Computed values

We ran optB88-vdW on the trigonal CsCaSbBr6 (11-20) surface (space group P312, #149) (7.3 Å film) and found that its electron affinity is 4.2 eV.
When a nanosheet of tetragonal FeMoO4Cl (space group P4/nmm, #129) (2 layers) is calculated with HSE06 (remark: not the ground state), the electron affinity is 6.3 eV.